compound & system & method & remark & transition level above valence band of amorphous La2O3 (0/-2) [eV] \\
\hline
interstitial O near the interface of amorphous La2O3 on amorphous SiO2 & 5.3 Å into the amorphous La2O3 from interface 1, bonded to 3 La + 1 O at charge +2, bonded to 4 La at charge -2 & HISS & one site in one model; includes a wider rearrangement of the stack; the defect moves or rebonds away from this site; the same calculation in HSE06 missed its lab check & 2.06 \\